Computed values

compound & space group & functional & theoretical energy gap [eV] \\
\hline
Hg24Pb17Se11 & Cm & r²SCAN & 0.00 \\
SiH2 & Pnma & r²SCAN+rVV10 & 3.36 \\